PBEsol run on Au13Cu2 (P-1), (100) surface, 9.9 Å film finished: density of states within about 0.2 eV of the Fermi energy = 0.324 states/eV per atom
mTASK run on Zr3Pd2In (P4/mmm), (1 1 0) surface plane, 8.9 Å thick film finished: density of states within about 0.2 eV of the Fermi energy = 0.911 states/eV per atom
PBEsol run on CaMg3 (P6_3/mmc), (10-11) surface plane, 11.8 Å thick film finished: density of states within about 0.2 eV of the Fermi energy = 0.671 states/eV per atom
HSE06 run on Sc6Zr2O (C2/m), (1 0 0) surface plane, 5.8 Å thick film finished: density of states within about 0.2 eV of the Fermi energy = 0.710 states/eV per atom